First-principles data

Formula, System, Functional, Remark, Result
gaseous Ir(CO)(NO), name: carbonyl(nitrosyl)iridium, B2GP-PLYP-D3(BJ)//ωB97X-D3(BJ), not checked against measurements, anion vertical electron detachment energy (VEDE) 2.11 eV
coincidence interface of Al(111) with Al2-terminated α-Al2O3(0001), "3:1 supercell match, relative rotation 30°, with the strain (2.8% and 2.8%) applied to Al2O3", r2SCAN+rVV10, the same calculation in r2SCAN missed its lab check; an idealized interface; the interface's composition is only metastable, W_adh 2.36 J m-2
single W atom on unsupported pristine trigonal-prismatic (1H) monolayer WSe2 at 6% equibiaxial tensile strain, -, rev-vdW-DF2 on r2SCAN+rVV10 geometries, not checked against measurements; a trap on the path costs more to leave, cross-layer diffusion barrier starting at the landing site 1.24 eV
reaction Al(acac)(CH3)* → Al(acac)* + CH3* on Mo(111), acac: acetylacetonate, RPBE//rev-vdW-DF2, this method puts whole depositions too far uphill, reaction energy with each species adsorbed separately 0.20 eV
α-cristobalite SiO2(101) with 4.9 single silanols per nm², "O atom (in C4H11HfO3; bonded to C and Hf; one of 2 alike) of the adsorbed product of the step O-Hf(OEt)3* + H2O → O-Hf(OH)(OEt)2* + EtOH (earlier: Hf(OEt)4 monomer binds at O-H and loses OEt as EtOH), coverage 0.61 per nm²", HSE06 ΔSCF on r2SCAN+rVV10 geometries, not checked against measurements; the product may have lower forms, core-level O 1s binding-energy shift (relative to O bonded to C and Hf in gaseous Hf(OEt)4) 0.45 eV
loss of H⁻ from gaseous C4H2⁻ to give CHCCC, parent molecule: butadiyne, ωB97M-V//ωB97X-D3(BJ), not checked against measurements; the ion is at best metastable, ΔE_diss(0 K) 4.41 eV
a free-standing (001) film of 6 cation layers cut from polar orthorhombic (Pca21) ZrO2, "polar axis c, with 1 HF taken up on each face per 27 Å² cell, faces named by its polarization as cut", r2SCAN+rVV10, "not checked against measurements; the film left that phase as it relaxed, and what it became depends on the search", "effective coordination number CN_eff for cation plane 1, starting from the surface with positive polarization charge 5.9; effective coordination number CN_eff for cation plane 2, starting from the surface with positive polarization charge 6.7; effective coordination number CN_eff for cation plane 3, starting from the surface with positive polarization charge 6.7; effective coordination number CN_eff for cation plane 4, starting from the surface with positive polarization charge 6.7; effective coordination number CN_eff for cation plane 5, starting from the surface with positive polarization charge 6.6; effective coordination number CN_eff for cation plane 6, starting from the surface with positive polarization charge 6.1"
"Mg and Nb co-doped wurtzite GaN (25% and 12.5% of cation sites, respectively)", "no applied stress, one SQS realization with cell contents Ga30Mg12Nb6N48, uniformly poled (one domain)", PBEsol, not checked against measurements, C11 265 GPa; C12 117 GPa; C13 98 GPa; C33 243 GPa; C44 69 GPa